With r2SCAN+rVV10, we obtain for ThPO₄I (P2₁/c, monoclinic) a ΔEf of -2.90 eV atom⁻¹.
With HSE06 hybrid DFT, we obtain for B₂O₃ (Cm, monoclinic) a calculated band-gap energy of 7.63 eV. In experiments on B2O3 (amorphous), the optical gap is 7.2 eV (UV absorption edge).
With r2SCAN meta-GGA, we obtain for AlPbB₂O₅F (Cm, monoclinic) a calculated density of 4.97 g/cc and a cohesive energy Ec of 6.02 eV atom⁻¹.
Calculations on GdOs2Si2 (I4/mmm) with r2SCAN meta-GGA yield a calculated density of 11.69 g/cc, a cohesive energy Ec of 6.68 eV atom⁻¹ and a D(EF) of 0.54 per eV per atom.
With r2SCAN meta-GGA, we obtain for MnNaF₃ (P1, triclinic) a ΔEf of -2.92 eV atom⁻¹.
Calculations on ordered Cs₁.₅Li₁.₅As (P-62m, hexagonal) with r2SCAN meta-GGA yield a calculated density of 2.84 g/cc, an energy relative to competing phases of 130 meV/atom and a cohesive energy Ec of 2.08 eV atom⁻¹.
Calculations on ordered RbW₁.₅Mo₁.₅S₃ (P-6, hexagonal) with r2SCAN+rVV10 yield a ΔEf of -0.84 eV atom⁻¹.
Calculations on MnTlF₄ (P-1, triclinic) with r2SCAN+U+rVV10 (remark: the magnetic order is undecided) yield a site magnetic moment (max.) of 3.26 Bohr magnetons, a magnetisation μ0M of 0.00 T and a ferromagnetic stabilization energy relative to the lowest competing magnetic order of 0.0 meV per magnetic atom. Measurements on MnTlF4 (phase not stated) find an ordered moment of 3.13 μB (for Mn, 1.34 K, neutron powder diffraction).